First-principles data

GGA-PBE gives Ir5NiIn2C2 (space group P4/mbm, #127) a length of lattice vector a of 9.807 Å and a cell parameter along the c axis of 2.819 Å.
WC gives Zn3Se2Te (space group P-3m1) an electronic density of states near the Fermi level (within about 0.2 eV) of 0.212 states/eV per atom.
GGA-PBEsol gives Cr2MoN3 (space group Immm, #71) an electronic density of states near the Fermi level (within about 0.2 eV) of 0.418 states/eV per atom, a spin polarization P close to the Fermi level of 2.29 % and a maximum site-projected spin moment of 2.484 μB.
GGA-PBEsol gives RuCo2Si6 (space group P-3m1, #164) (+1% (11-20) biaxial strain) an electronic density of states near the Fermi level (within about 0.2 eV) of 0.359 states/eV per atom and an average of the two in-plane principal stresses (tension taken as positive) of 2.689 GPa.
GGA-PBE predicts that CrFe12Si3 (space group Pm-3m) has a maximum site-projected spin moment of 2.600 μB.
PBE0 gives 2H-tin(IV) sulfide (+0.8% (0001) biaxial strain) a calculated electronic band gap of 2.6 eV. Experimentally, SnS2 (P-3m1) has a band gap of 2.22 eV (single crystal, n-type, grown by chlorine vapor transport).
GGA-PBEsol gives Ti4SSe7 (space group P3m1, #156) an electronic density of states near the Fermi level (within about 0.4 eV) of 0.324 states/eV per atom.
optB88-vdW+U predicts that HfTi2SiO8 (space group Pmmm, #47) has a calculated Eg^dir of 1.722 eV.
GGA-PBEsol gives AuAg3 (space group Pmmn, #59) (under uniaxial strain of +2.4% in the [010] direction) an electronic density of states near the Fermi level (within about 0.2 eV) of 0.238 states/eV per atom and a tension-positive uniaxial stress of 3.343 GPa.
r²SCAN+rVV10 gives AlB7Sb8 (space group P-6m2, #187) (remark: doubtful: it includes the strain energy of another functional's geometry) an E_f of 0.9 eV atom⁻¹.
GGA-PBEsol predicts that lanthanum dialuminide (space group Cmmm, #65) has a cell volume per atom of 23 A^3/atom.
GGA-PBEsol predicts that Pb4SSe3 (space group I4/mmm, #139) (under uniaxial strain of +1.5% in the [001] direction) has an average lateral strain of -0.130 %.
rev-vdW-DF2 gives Ti2PtS2Se4 (space group P3m1, #156) an E_f of -1.0 eV atom⁻¹.
r²SCAN gives bismuth selenochloride (space group Pnma, #62) a calculated electronic band gap of 2.0 eV.
GGA-PBEsol gives gamma'-MoC (space group P63/mmc) (on the lattice of MoN) an average nearest-neighbor distance of 2.154 Å and an average nearest-neighbor distance at the 6-coordinate C site of 2.161 Å.
optB88-vdW predicts that RuCo2PdSi8 (space group Pmmm, #47) (P = 16 GPa) has an electronic density of states near the Fermi level (within about 0.4 eV) of 0.281 states/eV per atom.